DFT results

Task: estimate the HSE06 ΔSCF on r2SCAN geometries result for a Ga atom (with a share of the trapped electrons; neighbours O at 1.93, 1.94, 1.97 and 2.06 Å; nearest metal In at 2.72 Å; 1.79 Å from the defect) at an O vacancy with one H 3.3 Å away (charge -1; as H on metal; the missing O was bonded to 2 Ga and 1 Zn; the metals nearest to the vacant site are In at 1.5 Å, Ga at 1.8 Å, Zn at 2.1 Å, In at 3.2 Å and Ga at 3.3 Å) in amorphous In-Ga-Zn oxide (In:Ga:Zn = 1:2:1) (remark: not checked against measurements; a learned potential made the glass; metals trap two of the electrons, and in HSE06 such forms are almost never as stable as charge +1; without the cell's charged background, about 0.2 eV higher per unit of positive charge).
Answer: Ga 2p core-level shift (CLS) from the mean Ga binding energy in the pristine film -0.61 eV

Task: estimate the harmonic transition-state theory on RPBE//rev-vdW-DF2 result for the reaction Si2Cl6* → 2 SiCl3* on Si-terminated PtSi(011) (axes b < a < c) precovered with 3.8 PF3 per nm² (supercell area of 1.58 nm²) (remark: the layer has a lower arrangement that the search missed; the surface itself rearranges; only an estimate, as no saddle converged; may be too fast, as any rise to the separated fragments isn't counted).
Answer: log10 of the unblocked reaction probability per gas-surface encounter at 300 °C (no blocking by the layer) -35.2